## substitutional S on the Si site at the Ti5Si3(10-11)/Si(001) interface, 1.69 × 10¹⁴ atoms per square centimeter
HSE06 results
remark: another sort of site lies lower; the contact is strongly strained; a lone dopant may differ; an idealized interface; the same calculation in r2SCAN failed its lab check
segregation energy from bulk Ti5Si3: -0.46 eV

## Fddd TiGe2(010)/P-3m1 HfS2(0001) stack
r2SCAN+rVV10 with HSE06 band edges results
remark: this method failed a lab check: a barrier's change between two metals on one substrate
n-type SBH: 0.25 eV
p-type SBH: 1.60 eV

## Be substituting for Ga or In at the In0.5Ga0.5P/GaAs(001) interface, 1.56 × 10¹⁴ atoms per square centimeter
HSE06 results
ΔE (substituting for Ga in bulk GaAs, relative to the main interface site): 0.01 eV
energy to move the impurity from the main interface site to the Ga site in the fourth atomic layer of GaAs: 0.00 eV
ΔE (substituting for Ga in GaAs atomic layer 2, relative to the main interface site): 0.00 eV
ΔE (substituting for Ga in bulk In0.5Ga0.5P, relative to the main interface site): 0.26 eV

## I4/mcm CuAl2(101) on top of I-42m Cu2HgGeS4(110)
r2SCAN+rVV10 results
remark: this method failed a lab check: work of separation
work of separation: 1.50 J/m^2

## amorphous SiO2/largely crystalline HfO2 with a mixed oxide layer of 75% Be and 25% Ga
r2SCAN with HSE06's opening results
remark: a learned potential made the glass
computed band gap E_g of the slab: 4.959 eV

## I-42d MgGeP2(100)/F-43m ZnS(110)
r2SCAN+rVV10 with HSE06 band edges results
valence band step from ZnS to MgGeP2: 0.91 eV
conduction band step from ZnS to MgGeP2: -0.41 eV

## P-3m1 NiTe2(0001) on P-6m2 WN(0001)
r2SCAN+rVV10 results
work of separation: 2.58 J/m^2
shortest nearest-neighbor distance across the interface: 2.67 angstrom
Φ(NiTe2) − Φ(WN): -0.60 eV

## Im-3m Nb(100) on Pca21 ZrO2(100)
r2SCAN+rVV10 results
shortest nearest-neighbor distance across the interface: 2.02 angstrom
potential step due to the interface dipole: -0.56 eV

## Pnma YCuS2(100)/F-43m GaSb(100)
r2SCAN+rVV10 with HSE06 band edges results
valence band step from GaSb to YCuS2: -1.65 eV
conduction band step from GaSb to YCuS2: 0.39 eV

## Si(001)/NiSi2(001) heterointerface with Ga atoms occupying Si sites, 1.69 × 10¹⁴ atoms per square centimeter
r²SCAN results
remark: an idealized interface; this method failed its lab check
change in electron barrier height upon doping: 0.04 eV

## I41/amd WB(001) on top of Fm-3m TbAs(100)
r2SCAN+rVV10 results
work of separation: 1.84 J/m^2
shortest nearest-neighbor distance across the interface: 2.18 angstrom
Φ(WB) − Φ(TbAs): 0.69 eV

## interface between NiAl(110) and ZrO2-ended BaZrO3(001)
r2SCAN+rVV10 results
interface distance d_int: 2.20 angstrom

## Pm-3m ZrIr3(110) on I-42d CuAlS2(101)
r2SCAN+rVV10 results
shortest nearest-neighbor distance across the interface: 2.21 angstrom
potential step due to the interface dipole: -0.69 eV

## interface between Ru(0001) and KCl(001)
r2SCAN+rVV10 with HSE06 band edges results
n-type SBH: 2.75 eV

## Mg0.125Cd0.1875Zn0.6875O/CdZnO (18.75% Cd) heterojunction (substrate: Cd0.1875Zn0.8125O(0001))
HSE06 + SOC results
remark: this method failed a lab check: barrier for holes
valence band step from Cd0.1875Zn0.8125O to Mg0.125Cd0.1875Zn0.6875O: -0.148 eV

## Fm-3m TiC(100) on top of Pm-3m LuMg(100)
r2SCAN+rVV10 results
work of separation: 2.46 J/m^2
shortest nearest-neighbor distance across the interface: 2.27 angstrom
Φ(TiC) − Φ(LuMg): 1.44 eV

## BL HgPSe3
r2SCAN+rVV10 results
layer-breathing force constant per unit area (K_z): 47.7 GPa/nm
tangential stiffness: 10.5 GPa/nm
vertical distance between the layers' facing surface atoms: 2.519 angstrom

## Fm-3m Ag(111) on top of P21/c La2SiO5(100)
r2SCAN+rVV10 results
shortest nearest-neighbor distance across the interface: 2.42 angstrom
potential step due to the interface dipole: 1.81 eV

## Fm-3m Li2Te(111)/P-4m2 AlGaAs2(100) [zincblende (110)]
r2SCAN+rVV10 with HSE06 band edges results
valence band step from AlGaAs2 to Li2Te: -0.63 eV
conduction band step from AlGaAs2 to Li2Te: 0.54 eV

## Fm-3m Li2Se(110) on top of Cm InGa3N4(010) [wurtzite (11-20)]
r2SCAN+rVV10 results
work of separation: 1.10 J/m^2
shortest nearest-neighbor distance across the interface: 1.91 angstrom
potential step due to the interface dipole: -0.67 eV

## I4/mmm ZrH2(101) on top of F-43m BAs(111)B
r2SCAN+rVV10 results
remark: this method failed a lab check: work of separation
work of separation: 2.29 J/m^2

## F-43m AlAs(110)/Pna21 CdP2(100)
r2SCAN+rVV10 with HSE06 band edges results
valence band step from CdP2 to AlAs: -0.26 eV
conduction band step from CdP2 to AlAs: -0.40 eV

## HfSn–6H-SiC(0001) interface
r²SCAN results
interfacial energy: 1.26 J/m^2

## Pnnm RuSb2(010) on top of F-43m GaSb(110)
r2SCAN+rVV10 results
work of separation: 1.34 J/m^2
shortest nearest-neighbor distance across the interface: 2.65 angstrom
potential step due to the interface dipole: 0.16 eV